r2SCAN gives IrNiCu [I4mm] (at p = 5 GPa) a N(E) within ~0.2 eV of EF of 1.205 states/eV per atom and an average vF of 2.787 10⁵ m/s.
LDA predicts that Fe6PbSi [P4/mmm] has a N(E) within ~0.2 eV of EF of 0.965 states/eV per atom, a spin polarization P close to the Fermi level of -27.81 % and a maximum site-projected spin moment of 2.547 μ_B.
r2SCAN+SOC predicts that ordered Al0.5Ga0.5 [P-6m2] (using the MgGa cell parameters) has a N(E) within ~0.2 eV of EF of 0.414 states/eV per atom and an average vF of 15.27 10⁵ m/s.
r2SCAN predicts that Ti4PdAg3 [P4/mmm] has a N(E) within ~0.2 eV of EF of 1.201 states/eV per atom.
vdW-DF-cx predicts that InB4N2As3 [R3m] has a N(E) within ~0.2 eV of EF of 0.135 states/eV per atom.
OFR2 predicts that CuYSn [P6_3mc] has a N(E) within ~0.2 eV of EF of 0.149 states/eV per atom.
r2SCAN predicts that ordered Mg0.5Zn0.5Lu [P4/mmm] has a N(E) within ~0.2 eV of EF of 0.755 states/eV per atom, an average vF of 3.386 10⁵ m/s, a Drude plasma energy ħω_p averaged over directions of 4.005 eV, a bare in-plane plasma frequency ωp,ab of 3.855 eV, an ωp ∥ c of 4.288 eV and a direction-averaged ρλ of 13.75 10⁻¹⁶ Ω m².
LDA predicts that ordered TiRh2Si0.5Ge0.5 [Cmmm] has a N(E) within ~0.2 eV of EF of 0.487 states/eV per atom.
r2SCAN-L gives WIr2 [Cmcm] a N(E) within ~0.2 eV of EF of 0.572 states/eV per atom.
vdW-DF-C09 predicts that CaCu3B [P-6m2] has a N(E) within ~0.2 eV of EF of 0.443 states/eV per atom.
r2SCAN+SOC gives TiAl3-type Pd3In [I4/mmm] ((110) plane strained biaxially by +2%, remaining dimensions unchanged) a N(E) within ~0.2 eV of EF of 0.397 states/eV per atom, an average vF of 6.673 10⁵ m/s, an elastic strain energy of 13.21 meV atom⁻¹ and an average in-plane normal stress (+ tensile, − compressive) of 6.266 GPa.
TASK gives PtCuSbS2 [Cmc2_1] a N(E) within ~0.2 eV of EF of 0.117 states/eV per atom.
PBEsol gives NiAuIn2 [P-3m1] a N(E) within ~0.2 eV of EF of 0.423 states/eV per atom, an average vF of 8.552 10⁵ m/s, a G_VRH of 28.16 GPa, a Young's modulus E in the Hill approximation of 77.34 GPa, an elastic stiffness coefficient c11 of 122.5 GPa and an elastic stiffness coefficient c12 of 90.52 GPa.
HSE06 gives Zr2TiAu [P4/mmm] (biaxially strained by +1.6% in the (100) plane) a N(E) within ~0.2 eV of EF of 0.617 states/eV per atom, an elastic strain energy of 6.365 meV atom⁻¹ and an average in-plane normal stress (+ tensile, − compressive) of 3.067 GPa.
SG4 gives Ba2MgRh [R3m] a N(E) within ~0.2 eV of EF of 0.948 states/eV per atom and an average vF of 2.785 10⁵ m/s.
v2-sregTM predicts that CoCuIn3 [P3m1] (biaxially strained by +1% in the (11-20) plane) has a N(E) within ~0.2 eV of EF of 0.394 states/eV per atom.
vdW-DF-cx predicts that CaCu2InS4 [I-42m] has a N(E) within ~0.2 eV of EF of 0.249 states/eV per atom.
r2SCAN gives IrRh4Al5 [P4/m] a N(E) within ~0.2 eV of EF of 0.259 states/eV per atom.
LDA predicts that Cu2VTeS3 [Cm] ((001) plane strained biaxially by +1.5%, remaining dimensions unchanged) has a N(E) within ~0.2 eV of EF of 0.557 states/eV per atom.
r2SCAN+rVV10 predicts that SnIn2S2Te2 [R3m] has a N(E) within ~0.2 eV of EF of 0.249 states/eV per atom.
MS1 predicts that NbMoSe3Te [P3m1] (biaxially strained by -1% in the (0001) plane) has a N(E) within ~0.2 eV of EF of 0.512 states/eV per atom.
HSE06 gives ZrSi2 [P6_422] (using the TaSi2 cell parameters) a N(E) within ~0.2 eV of EF of 0.317 states/eV per atom.
PBEsol+D3(BJ) gives Al4BNAs4 [R3m] (using the Al4BNP4 cell parameters) a N(E) within ~0.2 eV of EF of 0.058 states/eV per atom.
HSE06 predicts that ZrZn5 [Cmmm] has a N(E) within ~0.2 eV of EF of 0.301 states/eV per atom, a G_VRH of 51.41 GPa, a Young's modulus E in the Hill approximation of 129.5 GPa, a ν_VRH of 0.260, a polycrystalline longitudinal sound velocity of 4.706 km/s and a transverse acoustic velocity vT in polycrystalline form of 2.680 km/s.
HSE06 predicts that Ag4SrSb2 [R-3m] (on the lattice of Ag4SrAs2) has a N(E) within ~0.2 eV of EF of 0.133 states/eV per atom.
r2SCAN gives HfTiWSn [P4mm] a N(E) within ~0.2 eV of EF of 0.518 states/eV per atom, an average vF of 3.516 10⁵ m/s, a Drude plasma energy ħω_p averaged over directions of 3.412 eV, a bare in-plane plasma frequency ωp,ab of 3.240 eV, an ωp ∥ c of 3.734 eV and a direction-averaged ρλ of 18.25 10⁻¹⁶ Ω m².
LDA gives Sc3AlSi2 [Immm] a N(E) within ~0.2 eV of EF of 0.575 states/eV per atom, a G_VRH of 67.80 GPa, a Young's modulus E in the Hill approximation of 166.5 GPa, a ν_VRH of 0.228, a polycrystalline longitudinal sound velocity of 7.531 km/s and a transverse acoustic velocity vT in polycrystalline form of 4.470 km/s.
GFN1-xTB (tight binding) gives Si4CGe3 [Amm2] (at p = 3 GPa) a N(E) within ~0.2 eV of EF of 0.177 states/eV per atom.
r2SCAN gives BaAu2GaGe [I-4m2] a N(E) within ~0.2 eV of EF of 0.438 states/eV per atom, a Drude plasma energy ħω_p averaged over directions of 5.083 eV, a bare in-plane plasma frequency ωp,ab of 5.797 eV, an ωp ∥ c of 3.211 eV, a direction-averaged ρλ of 14.64 10⁻¹⁶ Ω m² and an ab-plane ρ × λ of 11.40 10⁻¹⁶ Ω m².
LDA predicts that VFeCoGa [F-43m] (biaxially strained by +0.8% in the (001) plane) has a N(E) within ~0.2 eV of EF of 1.020 states/eV per atom, an average vF of 1.390 10⁵ m/s, a spin polarization P close to the Fermi level of 53.88 % and a maximum site-projected spin moment of 0.471 μ_B.
r2SCAN+SOC gives TaCo2Ni [P4/mmm] a N(E) within ~0.2 eV of EF of 0.300 states/eV per atom, a maximum site-projected spin moment of 0.605 μ_B and a maximum on-site orbital magnetic moment (absolute value) of 0.021 μ_B.
SCAN predicts that LaCuO3 [R-3c] ((10-10) plane strained biaxially by -1.5%, remaining dimensions unchanged) has a N(E) within ~0.2 eV of EF of 0.248 states/eV per atom.